First-principles data

PBEsol on HSE06 bands + spin-orbit coupling run on chalcopyrite ZnSiAs2, n-type carriers (remark: The power factor isn't converged with the carriers' mesh of wavevectors) finished: maximum phonon energy = 51 meV
r²SCAN and r²SCAN+rVV10 run on GeSb4Te6S (space group P-3m1) finished: high-frequency dielectric constant = 35.0, ionic dielectric constant = 304, refractive index n = 5.91, optical birefringence = 1.665, sub-bandgap reflectance = 0.505, electronic polarisability = 80.2 Å³ per formula unit
DFT-r2SCAN run on trigonal ZnO (space group P3m1, No. 156) finished: C11 = 210 GPa, C12 = 132 GPa, C13 = 111 GPa, C33 = 228 GPa, C44 = 36.7 GPa, C14 = 0.0 GPa
DFT-r2SCAN run on tetragonal Cu2CoSiS4 (space group I-42m, No. 121) finished: max. phonon frequency = 504 cm-1, frequency of the highest longitudinal optical (LO) mode at the Γ point = 504 cm-1, mean vibrational frequency = 243 cm-1, Debye temperature from the mean phonon frequency = 466 K, maximum phonon gap width Δω_max = 97 cm-1, zero-point energy = 45.2 meV per atom
DFT-HSE06 run on monoclinic Gd3(BO3)2F3 (space group C2/c, No. 15) finished: high-frequency dielectric constant = 3.12, refractive index n = 1.77, optical birefringence = 0.051, sub-bandgap reflectance = 0.077, electronic polarisability = 16.0 Å³ per formula unit
DFT-PBEsol run on hexagonal Ti15Si9C (space group P6_3mc, No. 186) finished: Tc with μ* = 0.10 = 0.53 K, Tc with μ* = 0.16 = 0.00 K
r²SCAN + spin-orbit coupling run on O3-NaRhO2 (space group R-3m, No. 166), p-type carriers (remark: The undoped crystal's own electrons and holes change the coefficient by 10 μV/K or more up to 10¹⁸ per cm³ at 900 K, and the second set's often at heavier doping and lower temperature too. Those values hang on the gap, and on giving electrons and holes the same relaxation time. r2SCAN usually makes a gap too narrow. HSE06 gives these bands a gap of 3.22 eV; The holes are so heavy that they may hop rather than move in bands, which the calculation assumes) finished: Seebeck coefficient at 900 K and a carrier concentration of 1e+18 cm⁻³ = 887 uV/K, Seebeck coefficient at 900 K and a carrier concentration of 1e+19 cm⁻³ = 704 uV/K, Seebeck coefficient at 900 K and a carrier concentration of 1e+20 cm⁻³ = 506 uV/K, Seebeck coefficient at 900 K and a carrier concentration of 1e+21 cm⁻³ = 306 uV/K
DFT-r2SCAN run on cubic Rb2PtH6 (space group Fm-3m, No. 225) finished: static dielectric constant = 5.1